Within PBEsol, triclinic Sc₂IrNi₂Pt (space group P1, no. 1) is found to have an E_f of -0.7 eV/atom.
Within rVV10, monoclinic C₂₈H₁₆N₂ (space group C2/c, no. 15) is found to have a longest N–neighbour distance in the first coordination sphere of 1.348 Å.
tetragonal Ti₅WRu₄ (space group P4/mmm, no. 123) (4 GPa) was studied in MACE-MPA-0 (machine-learned potential), where its average volume per atom equals 15 Å³/atom.
Within PET-OMAD-S (machine-learned potential), monoclinic Zr₄NiPt₃Ge₄ (space group Pm, no. 6) (uniaxial [010] strain of +1.5%) is found to have an average volume per atom of 16 Å³/atom.
Within r2SCAN+rVV10, tetragonal NiGeTe₂ (space group P4/nmm, no. 129) is found to have an average volume per atom of 25 Å³/atom.
Within MACE-MPA-0 (machine-learned potential), PtMn (space group P4/mmm) (remark: doubtful: it relaxed to a cell whose proportions differ from the given one's by over 8%) is found to have an E_f of -0.4 eV/atom.
Within vdW-DF-C09, monoclinic MgCdCl₂ (space group C2/m, no. 12) (remark: doubtful: the gap is so narrow that the bands may be inverted) is found to have a me* of 0.18 m₀.
SrMgCu4Sn2 (space group R-3m) was studied in SevenNet-l3i5 (machine-learned potential), where its lowest q = 0 optical phonon frequency ν_opt (minus sign if imaginary) equals 51.92 1/cm.
cubic RuBi₂ (space group Fm3̄m, no. 225) was studied in PET-OMat-S (machine-learned potential), where its ΘD (elastic) equals 169.5 K.
monoclinic Pb₃SeSTe (space group C2/c, no. 15) was studied in PBEsol, where its E_f equals -0.5 eV/atom.
trigonal FeMnCo₂Pd₈ (space group P3̄1m, no. 162) was studied in r²SCAN, where its ρ_calc equals 10.49 g/cm³, its mean distance to the closest neighbouring atom equals 2.660 Å, its lattice constant a equals 4.756 Å, its c lattice constant equals 8.724 Å and its average Pd-site bond length (12 nearest neighbors) equals 2.729 Å.
Within r²SCAN, tetragonal Li₃SbS₄ (space group I4/mmm, no. 139) (1.5 GPa) is found to have an average volume per atom of 17 Å³/atom.
Within r²SCAN, cubic TaIrCo₄ (space group F4̄3m, no. 216) (ε_biax = +0.75% in the (001) plane) is found to have an average DOS within approximately ±0.2 eV of the Fermi level of 0.903 states/eV per atom, a near-EF spin polarization of -57.44 % and a highest spin moment of any atom of 1.938 μB.
SrPtNi4 (space group P-6m2) was studied in r²SCAN, where its average DOS within approximately ±0.2 eV of the Fermi level equals 0.876 states/eV per atom, its near-EF spin polarization equals -68.01 % and its highest spin moment of any atom equals 0.660 μB.
monoclinic Na₅NpO₆ (space group C2/m, no. 12) (ε_biax = +1.5% in the (100) plane) was studied in r2SCAN+D3(BJ)+SOC (remark: doubtful), where its mh* (harmonic average over directions) equals 6.504 m₀.
orthorhombic Ga₂AlN₂P (space group Imm2, no. 44) (ε_biax = -0.5% in the (010) plane) was studied in PBEsol, where its average volume per atom equals 14 Å³/atom.
Within PET-MAD-S 1.6 (machine-learned potential), KBiHf2O6 (space group R3) is found to have an average volume per atom of 14 Å³/atom.
Within PBEsol, InAlTe2 (space group R-3m) is found to have an average volume per atom of 27 Å³/atom.
FeIn (space group P6/mmm) (spins parallel) was studied in PBEsol, where its average DOS within approximately ±0.2 eV of the Fermi level equals 0.734 states/eV per atom, its near-EF spin polarization equals -39.67 % and its highest spin moment of any atom equals 2.054 μB.
Within v2-sregTM, tetragonal BaMnP (space group P4/nmm, no. 129) is found to have a calculated bandgap energy of 0.0 eV.
Within PBEsol, cubic Hf₃Sn (space group Pm3̄n, no. 223) is found to have an average volume per atom of 21 Å³/atom.
Ba2GaO4 (space group I4/mmm) was studied in HSE06, where its bulk elastic modulus equals 93 GPa.
Ba2Si3O8 (space group P21) (+1.5% biaxial strain in the (001) plane) was studied in r²SCAN, where its ΔE vs. the undeformed cell equals 2.258 meV atom⁻¹ and its average in-plane stress (tensile positive) equals 1.524 GPa.
rhombohedral Ta₂Nb₃Ti₂ (space group R3̄m, no. 166) was studied in HSE06, where its calculated bandgap energy equals 0.0 eV.
Within GFN1-xTB (tight binding), monoclinic In₄N₃P (space group Cm, no. 8) (ε_biax = +1.6% in the (001) plane) is found to have an average volume per atom of 20 Å³/atom.
rhombohedral BaTaP₂ (space group R3̄m, no. 166) was studied in HSE06, where its E_f equals -0.9 eV/atom.
Within HSE06, alpha-NbO₂ (space group I4₁/a, no. 88) ([001], [110] shear strain component = +2.4%) is found to have a lowest q = 0 optical phonon frequency ν_opt (minus sign if imaginary) of 75.50 1/cm.
monoclinic Li₄YSc₃Te₈ (space group C2/m, no. 12) was studied in PBEsol, where its mh* (harmonic average over directions) equals 0.235 m₀, its GH equals 29.31 GPa, its VRH Young's modulus equals 72.94 GPa, its Poisson's ratio (Voigt–Reuss–Hill average) equals 0.244 and its speed of sound (longitudinal, polycrystalline) equals 4.078 km s⁻¹.
Within HSE12s, orthorhombic Cs₂PdF₃Br (space group Amm2, no. 38) (ε_biax = -1.5% in the (001) plane) is found to have a calculated bandgap energy of 3.8 eV.
trigonal Cu₂TiF₆ (space group P3̄1m, no. 162) was studied in PET-MAD-S 1.6+D3(BJ) (machine-learned potential) (remark: without LO-TO splitting), where its highest-frequency Γ mode without LO–TO splitting equals 520 1/cm.
Within PBEsol, tetragonal AgAl₂Se₄ (space group P4̄2m, no. 111) is found to have an average volume per atom of 24 Å³/atom.
Within r²SCAN, orthorhombic NbGe (space group Immm, no. 71) (uniaxial [100] strain of -1.5%) is found to have a longest Ge–neighbour distance in the first coordination sphere of 2.732 Å and a mean transverse normal strain of 0.314 %.